SCAN0 predicts that a neutral interstitial oxygen atom in orthorhombic AlGa5Sb6 (space group #25) (24-atom host supercell) has a calculated largest spacing between adjacent energy levels near the Fermi level of 1.528 eV and a calculated ε(lowest unoccupied) − ε(highest occupied) of 1.528 eV.
rVV10 gives a vanadium substitutional on tantalum (site 1 of 2) in 4Hb-TaS2 (space group #194) (site fraction 1/12) an electronic density of states near the Fermi level (within about 0.4 eV) of 0.550 states/eV per atom, a spin polarization near the Fermi level of 5.45 % and a max. atomic spin moment ms of 1.305 μ_B.
rMS-RPBEl predicts that In substituting for Ti in L12 TiPt3 (space group Pm-3m) (1 in 8) has an electronic density of states near the Fermi level (within about 0.4 eV) of 0.455 states/eV per atom.
HSE06 predicts that a nickel substitutional on aluminum (5-fold site) in monoclinic Al3Ag2La2 (space group #12) (site fraction 1/12) has an electronic density of states near the Fermi level (within about 0.4 eV) of 0.509 states/eV per atom.
PBEsol predicts that a neutral Ba vacancy (12-fold site) in Ba3Rh2O7 (space group I4/mmm) (24-atom cell, from the pure elements) (remark: doubtful) has a formation enthalpy of 7.09 eV.
PET-OMat-S (machine-learned potential) gives a chlorine substitutional on sulfur (site 1 of 3) in orthorhombic ZnCu2GeS4 (site fraction 1/16) a substitution energy of 0.25 eV.
PBEsol+D3(BJ) predicts that the (100) surface plane of tetragonal AlIn2AsSb2 (space group #119) (8.8 Å thick film) has a VBM depth below vacuum of 4.62 eV.
r2SCAN predicts that a neutral Pt-on-Ga antisite in Pt2NiGa (space group P4/mmm) (32-atom cell) has a mean radial displacement of the defect's first coordination shell (positive outward) of 0.019 angstrom and a largest displacement magnitude among host-lattice atoms of 0.053 angstrom.